First-principles data

amorphous InGaO_x (In/Ga = 1/2), Ga atom (neighbours O at 1.86, 1.89 and 1.92 Å; nearest metal Ga at 3.03 Å; 1.66 Å from the defect) with the most spin in its sphere at an O vacancy with one H 3.7 Å away (charge 0; as H on metal; the missing O was bonded to 3 Ga; the metals nearest to the vacant site are Ga at 1.7 Å, In at 2.2 Å, In at 2.3 Å, In at 3.0 Å and Ga at 3.4 Å) by LAK on r2SCAN geometries (remark: a learned potential made the glass; this form is never the stable one in HSE06) -> s-projected atomic spin population (PAW sphere) 0.104 electrons, p contribution to the atom's net spin in its projector augmented-wave (PAW) sphere 0.096 electrons, d spin density integrated over the atom's PAW sphere 0.005 electrons
reduced-density amorphous InGaZnO4 (ρ = 5.24 g cm⁻³), Zn atom (neighbours O at 1.88 and 1.95 Å; H at 1.75 Å; nearest metal Ga at 2.83 Å; 1.74 Å from the defect) at an O vacancy holding one H (charge 0; as H on metal; the missing O was bonded to 2 In, 1 Ga and 1 Zn; nearest metals Zn at 1.7 Å, Ga at 1.9 Å, In at 2.3 Å, In at 2.6 Å and In at 3.9 Å) by HSE06 on r2SCAN geometries (remark: a learned potential made the glass; this form is never the stable one in HSE06) -> s-projected atomic spin population (PAW sphere) 0.026 electrons, p contribution to the atom's net spin in its projector augmented-wave (PAW) sphere 0.041 electrons, d spin density integrated over the atom's PAW sphere 0.010 electrons
Ga2O3 in the amorphous state, Ga atom (neighbours O at 1.85, 1.87 and 1.87 Å; nearest metal Ga at 2.66 Å; 1.19 Å from the defect) with the most spin in its sphere at an O vacancy with one H 3.0 Å away (charge 0; as H on metal; the missing O was bonded to 3 Ga; the metals nearest to the vacant site are Ga at 1.2 Å, Ga at 1.8 Å, Ga at 2.5 Å, Ga at 3.1 Å and Ga at 3.2 Å) by HSE06 on r2SCAN geometries (remark: a learned potential made the glass; this form is never the stable one in HSE06) -> s-projected atomic spin population (PAW sphere) 0.121 electrons, p contribution to the atom's net spin in its projector augmented-wave (PAW) sphere 0.129 electrons, d spin density integrated over the atom's PAW sphere 0.011 electrons